DFT results

Sc₂SnS (space group #160) / r²SCAN / intraband plasma frequency: 4.14 eV / rms band velocity at the Fermi level: 4.94 ×10⁵ m/s / product of resistivity and mean free path: 15.1 ×10⁻¹⁶ Ω m² / smallest intraband plasma frequency: 3.24 eV / Drude plasma energy (maximum over directions): 4.53 eV / ρ_0λ along the best axis: 13.1 ×10⁻¹⁶ Ω m²
CaBi₂SnO₈ (space group #65), 119Sn Mössbauer parameters / r²SCAN / Sn Mössbauer isomer shift with respect to CaSnO₃ or SnO₂: 0.09 mm/s / Sn quadrupole splitting: -0.88 mm/s / V_zz at the Sn nucleus: 10.5 ×10²¹ V/m² / Sn-site field-gradient asymmetry parameter: 0.18
SrCaN (space group #11) / HSE06 / theoretical energy band gap: 0.00 eV
C15H12N2OS (space group P-1) / r²SCAN+rVV10 / n(N 2p) per atom summed over filled states: 3.4 / DOS-weighted average of E − E_VBM over occupied N 2p states: -6.42 eV / n(S 3p) per atom summed over filled states: 4.4 / DOS-weighted average of E − E_VBM over occupied S 3p states: -1.36 eV
Sr₂Ru₃O₈ (space group #12) / HSE06 / theoretical direct band gap: 1.94 eV
SrCu4Ag (space group F-43m) / r²SCAN / DOS(E_F): 0.53 per eV per atom
W3B2 (space group Immm) / r²SCAN / volume per atom: 11.7 Å^3/atom
Ca₂YNpO₆ (space group #146) / r²SCAN / Np local moment: 1.83 Bohr magnetons
PbMn₂F₈ (space group #121) / r²SCAN+U / E_VBM − E_VBM(opposite spin): 1.35 eV / width of the fully spin-polarized energy window above the CBM: 2.13 eV
RbBe₄(BO₃)₃ (space group #62) / r²SCAN / average atomic basin volume of rubidium from Bader analysis: 26.5 Å3 / average atomic basin volume of beryllium from Bader analysis: 1.4 Å3 / average atomic basin volume of boron from Bader analysis: 1.6 Å3 / average atomic basin volume of oxygen from Bader analysis: 15.6 Å3
MgCuIn (space group #189) / r²SCAN / bulk modulus B: 71 GPa
Ti₈TaNb₆ (space group #148) / r²SCAN / theoretical E_gap with SO coupling: 0.00 eV
Pr₅Zr₃Ni₁₆As₁₂ (space group #189) / r²SCAN / DOS(E_F): 0.50 per eV per atom
BaInAlTe₄ (space group #125) / HSE06 / theoretical direct band gap: 1.83 eV / theoretical E_gap with SO coupling: 1.36 eV / theoretical lowest direct energy gap with spin–orbit effects: 1.53 eV
C₅H₁₄N₂O₇Se₂V (space group #4) / r²SCAN+rVV10 / in-plane m_e*: 30 mₑ / m_e* (DOS): 12 mₑ / CB effective density of states at 300 K: 1.1e+21 cm⁻³ / energy distance to the next-lowest conduction band with the same spin orientation: 0.00 eV / energy separation to the opposite-spin conduction band minimum: 0.12 eV / m_h*: 2.7 mₑ
SrMnRhO₆ (space group #149) / r²SCAN / average Sr Bader charge: 1.71 e / average Mn Bader charge: 2.01 e / average Rh Bader charge: 1.96 e / average O Bader charge: -0.95 e
TaRhGa (space group #189) / r²SCAN / ρλ figure of merit along the worst transport axis: 31.5 ×10⁻¹⁶ Ω m²
PdCrBr₆ (space group #12) / HSE06 / theoretical direct band gap: 1.37 eV
TlBiMnF₆ (space group #163) / HSE06 / theoretical direct band gap: 4.79 eV / theoretical E_gap with SO coupling: 3.96 eV
D0a Cu₃Al / r²SCAN / volume per atom: 12.0 Å^3/atom
PdGeTeS₂ (space group #12) / r²SCAN+rVV10 / theoretical direct band gap: 1.12 eV / theoretical E_gap with SO coupling: 1.08 eV
MoNiAs (space group #189) / r²SCAN / bulk modulus B: 224 GPa
Sr3Zn3Ga8 (space group C2/m) / r²SCAN / ΔH_f: -0.36 eV per atom
PdSn3 (space group Cmcm) / r²SCAN / intraband plasma frequency: 6.52 eV / rms band velocity at the Fermi level: 9.56 ×10⁵ m/s / product of resistivity and mean free path: 11.4 ×10⁻¹⁶ Ω m² / smallest intraband plasma frequency: 6.20 eV / Drude plasma energy (maximum over directions): 6.72 eV / ρ_0λ along the best axis: 10.8 ×10⁻¹⁶ Ω m²
CaB₄S₇ (space group #31) / r²SCAN / electron effective mass along the a axis: 0.32 mₑ / m_e*[001]: 0.96 mₑ / electron effective mass along the b axis: 6.0 mₑ
Mg₂Rh₃Ge (space group #65) / r²SCAN / intraband plasma frequency: 4.39 eV / rms band velocity at the Fermi level: 6.94 ×10⁵ m/s / product of resistivity and mean free path: 18.9 ×10⁻¹⁶ Ω m² / smallest intraband plasma frequency: 3.96 eV / Drude plasma energy (maximum over directions): 4.79 eV / ρ_0λ along the best axis: 16.7 ×10⁻¹⁶ Ω m²
BaPt2As (space group I-42d) / r²SCAN+rVV10 / 11 component of the elastic stiffness tensor in Voigt notation: 106 GPa / 12 component of the elastic stiffness tensor in Voigt notation: 44.4 GPa / 13 component of the elastic stiffness tensor in Voigt notation: 65.3 GPa / 33 component of the elastic stiffness tensor in Voigt notation: 219 GPa / 44 component of the elastic stiffness tensor in Voigt notation: 8.6 GPa / 66 component of the elastic stiffness tensor in Voigt notation: 11.0 GPa
DyMgPd (space group P-62m) / r²SCAN / DOS(E_F): 0.80 per eV per atom
EuClF (space group P4/nmm) / r²SCAN+U / mean local plus induced spin moment per Eu atom: 6.99 Bohr magnetons
Au₂AlSn (space group #11) / r²SCAN / unscreened intraband plasma energy: 6.39 eV / lowest bare plasma energy over all polarisations: 5.61 eV / position of the lowest plasmon resonance: 12.22 eV / localised surface plasmon Q factor (−ε_1/ε_2) for 633 nm light: 0.80 / absorptance averaged over the solar spectrum in the opaque limit: 24 % / T_lum (film thickness 10 nm): 16 %
ZnCr₅S₈ (space group #119) / r²SCAN / net magnetic moment μ: 1.14 μ_B/atom
BaMg₃Cu (space group #221) / r²SCAN / Ba local moment: 0.20 Bohr magnetons